Calculations on an N vacancy near the interface of SiO2 on Si3N4 (model 2) (2.2 Å into the amorphous Si3N4 from interface 2, at a site bonded to 3 Si) with HSE06 (remark: one site in one model; a metastable level; this method missed its lab check) yield a +1/0 trap level above the valence band edge of amorphous Si3N4 of 3.08 eV, a trap depth below the conduction band of amorphous Si3N4, +1/0 transition of 1.36 eV, a +1/0 trap level above the valence band edge of amorphous SiO2 of 5.70 eV, a trap depth below the conduction band of amorphous SiO2, +1/0 transition of 1.77 eV, a 0/-1 trap level above the valence band edge of amorphous Si3N4 of 2.60 eV and a trap depth below the conduction band of amorphous Si3N4, 0/-1 transition of 1.85 eV.